First-principles data

N3 Y1 Zn3 in P6$_3$/mmc, no. 194, calculated at 600 K by r²SCAN => 50% thermal conductivity accumulation frequency 110 cm-1, 90% thermal conductivity accumulation frequency 244 cm-1
half-Heusler HfPdSn in F-43m by r²SCAN => static dielectric constant κ 21
orthorhombic Cu$_3$AsS$_4$ by r²SCAN => Cu rms displacement from equilibrium along a, ⟨u_a²⟩^(1/2), at 298 K 0.121 Å, Cu rms displacement from equilibrium along b, ⟨u_b²⟩^(1/2), at 298 K 0.118 Å, √⟨u_c²⟩ of Cu at 298 K 0.112 Å, As rms displacement from equilibrium along a, ⟨u_a²⟩^(1/2), at 298 K 0.085 Å, As rms displacement from equilibrium along b, ⟨u_b²⟩^(1/2), at 298 K 0.083 Å, √⟨u_c²⟩ of As at 298 K 0.079 Å
Cu1 La1 Mg1 Te3 in P2$_1$/m, no. 11 by r2SCAN+rVV10 and r2SCAN => effective LO phonon energy ħω_LO 22 meV
Ge1 N4 Sr1 Y2 in Cmcm, no. 63, electron transport by HSE06+SOC => Seebeck coefficient at 900 K and a carrier concentration of 1e+18 cm⁻³ -556 μV K⁻¹, Seebeck coefficient at 900 K and a carrier concentration of 1e+19 cm⁻³ -360 μV K⁻¹, Seebeck coefficient at 900 K and a carrier concentration of 1e+20 cm⁻³ -178 μV K⁻¹
Ba2 Ge1 O4 in P2$_1$/c, no. 14, calculated at 300 K by r²SCAN => median mean free path of heat-carrying phonons 6.8 nm, median velocity of the phonons responsible for heat conduction 2.0 km/s, τ$_{median}$ of heat-conducting phonons 3.0 ps
Mg8 Mn3 O11 in R-3m, no. 166, calculated at 600 K by r2SCAN+U => κ$_L$,a 6.8 W m-1 K-1, lattice thermal conductivity along the b axis 6.8 W m-1 K-1, LTC along the c-axis 4.5 W m-1 K-1
AgSb(SO4)2 in R-3, electrons by HSE06+SOC => Seebeck coefficient at room temperature and a carrier concentration of 1e+18 cm⁻³ -455 μV K⁻¹, Seebeck coefficient at room temperature and a carrier concentration of 1e+19 cm⁻³ -262 μV K⁻¹, Seebeck coefficient at room temperature and a carrier concentration of 1e+20 cm⁻³ -98 μV K⁻¹, Seebeck coefficient at room temperature and a carrier concentration of 1e+21 cm⁻³ -32 μV K⁻¹